Computed values

Calculations on BaSrPdO3 (Imm2) with r2SCAN meta-GGA yield a modulus of the strontium nuclear quadrupole coupling e²Qq/h of 25.9 MHz and a highest Sr NQR frequency of 4.12 MHz.

With r2SCAN meta-GGA, we obtain for TaVMn2Fe2Ge2 (P-4m2) a modulus of the vanadium nuclear quadrupole coupling e²Qq/h of 2.48 MHz, a highest V NQR frequency of 0.532 MHz, an electric field gradient Vzz at Mn of 1.57 ×10²¹ V/m², an asymmetry parameter of the electric field gradient at Mn of 0.51, a modulus of the manganese nuclear quadrupole coupling e²Qq/h of 12.5 MHz and a highest Mn NQR frequency of 3.58 MHz.

Calculations on Sc2MgCu2Au2Al (P-4m2) with r2SCAN meta-GGA yield a modulus of the copper nuclear quadrupole coupling e²Qq/h of 5.84 MHz, a highest Cu NQR frequency of 3.21 MHz, an electric field gradient Vzz at Al of 0.65 ×10²¹ V/m², an asymmetry parameter of the electric field gradient at Al of 0.00, a modulus of the aluminum nuclear quadrupole coupling e²Qq/h of 2.30 MHz and a highest Al NQR frequency of 0.689 MHz.

With r²SCAN+rVV10, we obtain for Ba2Ag3ZnSb4 (P-4m2) a modulus of the zinc nuclear quadrupole coupling e²Qq/h of 2.22 MHz and a highest Zn NQR frequency of 0.666 MHz.

With r2SCAN meta-GGA, we obtain for Ca3BiRu4O14 (R-3m) a modulus of the bismuth nuclear quadrupole coupling e²Qq/h of 473 MHz and a highest Bi NQR frequency of 78.9 MHz.

Calculations on Mn4CuGaC2 (P-6m2) with r2SCAN meta-GGA yield a modulus of the gallium nuclear quadrupole coupling e²Qq/h of 40.4 MHz, a highest Ga NQR frequency of 20.2 MHz, an electric field gradient Vzz at C of 0.34 ×10²¹ V/m² and an asymmetry parameter of the electric field gradient at C of 0.00.

Calculations on TlBaScCl6 (P-31c) with r²SCAN+rVV10 yield a modulus of the chlorine nuclear quadrupole coupling e²Qq/h of 9.96 MHz and a highest Cl NQR frequency of 5.36 MHz.

With r²SCAN+rVV10, we obtain for ScGeTe3 (P2_1/m) a modulus of the germanium nuclear quadrupole coupling e²Qq/h of 14.1 MHz and a highest Ge NQR frequency of 2.35 MHz.

With r²SCAN+rVV10, we obtain for C14H12MnN2O4S (P-1) a modulus of the sulfur nuclear quadrupole coupling e²Qq/h of 46.4 MHz and a highest S NQR frequency of 24.5 MHz.

With r2SCAN meta-GGA, we obtain for ScZrSe3 (C2/m) a modulus of the zirconium nuclear quadrupole coupling e²Qq/h of 12.9 MHz and a highest Zr NQR frequency of 3.81 MHz.

Calculations on ScMn2SiC (Cmcm) with r2SCAN meta-GGA yield a modulus of the manganese nuclear quadrupole coupling e²Qq/h of 22.1 MHz, a highest Mn NQR frequency of 5.93 MHz, an electric field gradient Vzz at Si of 3.29 ×10²¹ V/m², an asymmetry parameter of the electric field gradient at Si of 0.41, an electric field gradient Vzz at C of -3.21 ×10²¹ V/m² and an asymmetry parameter of the electric field gradient at C of 0.41.

With r2SCAN meta-GGA, we obtain for TiNb6In2 (C2/m) a modulus of the indium nuclear quadrupole coupling e²Qq/h of 141 MHz and a highest In NQR frequency of 23.4 MHz.

With r2SCAN meta-GGA, we obtain for Zr5GeBi3 (P6_3/mcm) a modulus of the bismuth nuclear quadrupole coupling e²Qq/h of 164 MHz and a highest Bi NQR frequency of 25.5 MHz.

With r²SCAN+rVV10, we obtain for CsSrVSe4 (P2_1/m) a modulus of the strontium nuclear quadrupole coupling e²Qq/h of 29.8 MHz, a highest Sr NQR frequency of 4.76 MHz, an electric field gradient Vzz at V of -1.36 ×10²¹ V/m², an asymmetry parameter of the electric field gradient at V of 0.18, a modulus of the vanadium nuclear quadrupole coupling e²Qq/h of 1.71 MHz and a highest V NQR frequency of 0.365 MHz.

Calculations on LaNi2Ge (Pmma) with r2SCAN meta-GGA yield a modulus of the germanium nuclear quadrupole coupling e²Qq/h of 14.9 MHz and a highest Ge NQR frequency of 2.48 MHz.

Calculations on Ti2IrN (R-3m) with r2SCAN meta-GGA yield a modulus of the nitrogen nuclear quadrupole coupling e²Qq/h of 0.065 MHz and a highest N NQR frequency of 0.049 MHz.

Calculations on GdGaO3 (Pnma) with r2SCAN meta-GGA yield a modulus of the gallium nuclear quadrupole coupling e²Qq/h of 6.22 MHz and a highest Ga NQR frequency of 3.23 MHz.

With r2SCAN meta-GGA, we obtain for ScPt2Zn (Pmmn) a modulus of the zinc nuclear quadrupole coupling e²Qq/h of 7.44 MHz and a highest Zn NQR frequency of 2.15 MHz.

Calculations on CaTiGeO5 (C2/c) with r2SCAN meta-GGA yield a modulus of the titanium nuclear quadrupole coupling e²Qq/h of 46.6 MHz, a highest Ti NQR frequency of 9.82 MHz, an electric field gradient Vzz at Ge of 2.28 ×10²¹ V/m², an asymmetry parameter of the electric field gradient at Ge of 0.49, a modulus of the germanium nuclear quadrupole coupling e²Qq/h of 10.8 MHz and a highest Ge NQR frequency of 1.77 MHz.

With r2SCAN meta-GGA, we obtain for Zr6O (P-31m) a modulus of the oxygen nuclear quadrupole coupling e²Qq/h of 0.172 MHz and a highest O NQR frequency of 0.052 MHz.

With r²SCAN+rVV10, we obtain for C2H8NNaO6P2 (P-1) a modulus of the nitrogen nuclear quadrupole coupling e²Qq/h of 1.49 MHz and a highest N NQR frequency of 1.18 MHz.

Calculations on Ca2Ga2Sn (Cmmm) with r2SCAN meta-GGA yield a modulus of the gallium nuclear quadrupole coupling e²Qq/h of 22.0 MHz, a highest Ga NQR frequency of 12.3 MHz, an electric field gradient Vzz at Sn of -26.1 ×10²¹ V/m² and an asymmetry parameter of the electric field gradient at Sn of 0.12.

Calculations on SrVO2(PO4) (P2_1/c) with r2SCAN meta-GGA yield a modulus of the vanadium nuclear quadrupole coupling e²Qq/h of 8.94 MHz, a highest V NQR frequency of 1.86 MHz, an electric field gradient Vzz at P of -2.67 ×10²¹ V/m² and an asymmetry parameter of the electric field gradient at P of 0.88.

Calculations on CrNbVO6 (P4_2nm) with r²SCAN+U yield a modulus of the niobium nuclear quadrupole coupling e²Qq/h of 37.7 MHz, a highest Nb NQR frequency of 6.25 MHz, an electric field gradient Vzz at V of 7.61 ×10²¹ V/m², an asymmetry parameter of the electric field gradient at V of 0.02, a modulus of the vanadium nuclear quadrupole coupling e²Qq/h of 9.57 MHz and a highest V NQR frequency of 2.05 MHz.

With r2SCAN meta-GGA, we obtain for Hf2ZnB2 (Cmmm) a modulus of the zinc nuclear quadrupole coupling e²Qq/h of 5.48 MHz, a highest Zn NQR frequency of 1.63 MHz, an electric field gradient Vzz at B of 0.43 ×10²¹ V/m², an asymmetry parameter of the electric field gradient at B of 0.04, a modulus of the boron nuclear quadrupole coupling e²Qq/h of 0.422 MHz and a highest B NQR frequency of 0.211 MHz.

With r²SCAN+rVV10, we obtain for AlBr2Cl (Amm2) a modulus of the chlorine nuclear quadrupole coupling e²Qq/h of 25.8 MHz and a highest Cl NQR frequency of 12.9 MHz.

Calculations on Li2PaRuO6 (R-3) with r2SCAN meta-GGA yield a modulus of the ruthenium nuclear quadrupole coupling e²Qq/h of 3.76 MHz, a highest Ru NQR frequency of 1.05 MHz, an electric field gradient Vzz at O of 6.19 ×10²¹ V/m², an asymmetry parameter of the electric field gradient at O of 0.15, a modulus of the oxygen nuclear quadrupole coupling e²Qq/h of 3.83 MHz and a highest O NQR frequency of 1.14 MHz.

With r2SCAN meta-GGA, we obtain for LaCoSb (Cmcm) a modulus of the cobalt nuclear quadrupole coupling e²Qq/h of 54.1 MHz, a highest Co NQR frequency of 11.4 MHz, an electric field gradient Vzz at Sb of 1.14 ×10²¹ V/m², an asymmetry parameter of the electric field gradient at Sb of 0.70, a modulus of the antimony nuclear quadrupole coupling e²Qq/h of 15.0 MHz and a highest Sb NQR frequency of 4.17 MHz.

Calculations on BaCa2MgNi (P4/mmm) with r2SCAN meta-GGA yield a modulus of the magnesium nuclear quadrupole coupling e²Qq/h of 12.9 MHz, a highest Mg NQR frequency of 3.87 MHz, an electric field gradient Vzz at Ni of -4.44 ×10²¹ V/m², an asymmetry parameter of the electric field gradient at Ni of 0.00, a modulus of the nickel nuclear quadrupole coupling e²Qq/h of 17.4 MHz and a highest Ni NQR frequency of 8.69 MHz.

Calculations on Sc2VFe5B2 (P4/mbm) with r2SCAN meta-GGA yield a modulus of the vanadium nuclear quadrupole coupling e²Qq/h of 2.96 MHz, a highest V NQR frequency of 0.634 MHz, an electric field gradient Vzz at B of 0.13 ×10²¹ V/m², an asymmetry parameter of the electric field gradient at B of 0.85, a modulus of the boron nuclear quadrupole coupling e²Qq/h of 0.125 MHz and a highest B NQR frequency of 0.070 MHz.

Calculations on MnSbS2Cl (Pnma) with r²SCAN+rVV10 yield a modulus of the antimony nuclear quadrupole coupling e²Qq/h of 273 MHz, a highest Sb NQR frequency of 81.6 MHz, an electric field gradient Vzz at Cl of -6.04 ×10²¹ V/m², an asymmetry parameter of the electric field gradient at Cl of 0.53, a modulus of the chlorine nuclear quadrupole coupling e²Qq/h of 11.9 MHz and a highest Cl NQR frequency of 6.24 MHz.

Calculations on Sr2Pd4GeSi3 (P-4m2) with r2SCAN meta-GGA yield a modulus of the germanium nuclear quadrupole coupling e²Qq/h of 51.8 MHz and a highest Ge NQR frequency of 8.64 MHz.